Q: What does DFT (PBEsol) give for a random distribution of cobalt vacancies in cobalt disilicide (space group Fm3̄m) (12.1 per 100 lattice sites, or 36% of the Co sites)?
A: The typical nearest-neighbour Co–Co separation is 3.64 angstrom, the typical nearest-neighbor distance from Co to Si is 2.26 angstrom and the typical nearest-neighbour Si–Si separation is 2.45 angstrom.

Q: What does r2SCAN+rVV10 give for a free-standing (011) film of 8 cation layers cut from monoclinic (P21/c) Hf0.5Zr0.5O2 (Hf and Zr in alternate planes, with 3 × (O replaced by NH) on each face per 38 Å² cell) (remark: not checked against measurements; sensitive to the arrangement of H)?
A: The layer-averaged cation Bader charge (cation layer 1, numbered from the side with the higher vacuum level) is 2.51 e, the layer-averaged cation Bader charge (cation layer 2, numbered from the side with the higher vacuum level) is 2.59 e, the layer-averaged cation Bader charge (cation layer 3, numbered from the side with the higher vacuum level) is 2.65 e, the layer-averaged cation Bader charge (cation layer 4, numbered from the side with the higher vacuum level) is 2.66 e, the layer-averaged cation Bader charge (cation layer 5, numbered from the side with the higher vacuum level) is 2.66 e and the layer-averaged cation Bader charge (cation layer 6, numbered from the side with the higher vacuum level) is 2.64 e.

Q: What does PBEsol ΔSCF on r2SCAN+rVV10 geometries give for a C atom (in C9H24HfN3O3; bonded to 3 H and N; one of 3 alike) of the adsorbed product of the step O-Hf(NEtMe)3* + O3 → O-Hf(NEtMe)2(NMeCHMe-OOOH)* (earlier: Hf(NEtMe)4 binds at O-H and loses NEtMe as HNEtMe) on SiO₂(101) (α-cristobalite, single SiOH: 4.9 nm⁻²) (coverage 0.61 per nm²) (remark: not checked against measurements; the product may have lower forms)?
A: The C 1s binding energy shift vs. C bound to 3 H and N in gaseous TEMAH is 0.06 eV.

Task: estimate the DFT (PBEsol) result for the band of the Si-P stretch of PH2 bonded to Si (mixed with the motion of the slab's own bonds; one mode per cell) at the reacting site after the step PH3(g) → PH2* + H* (at the two atoms of one dimer (bare Si and bare Ge)) on clean Si(001)-(2×1) surface (2.4 nm² cell) (remark: the product may have lower forms).
Answer: harmonic vibrational wavenumber ν̃ 453 1/cm